[r2SCAN + SOC] MgCdS2 in I-42d: SOC-induced split-off energy of the valence band = 0.063 eV, energy separation of the spin-split valence bands = 0.00 meV, valence-band spin-splitting coefficient α = 0.05 eV Å, SOC-induced conduction-band spin splitting = 0.00 meV
[r²SCAN] Sc12Cr5C15 in P-62m: atomic volume = 12.9 Å³/atom
[HSE] Na6Mg(SO4)4 in P21/c: calculated band gap = 7.42 eV
[r2SCAN+U] Mn₂ZrF₈ in I4̄: occupation n_3d per Mn atom = 5.1, centroid of the occupied Mn 3d PDOS (E_VBM = 0) = -1.53 eV, occupation n_4d per Zr atom = 1.5, centroid of the occupied Zr 4d PDOS (E_VBM = 0) = -5.42 eV, occupation n_2p per F atom = 5.6, centroid of the occupied F 2p PDOS (E_VBM = 0) = -4.19 eV